Computed values

* In3Ga2AlP6 in P3m1: HSE06 theoretical Eg^dir 1.427 eV
* Y3IrAg2 in P-3m1: PBEsol volume per atom 21.5 Å^3/atom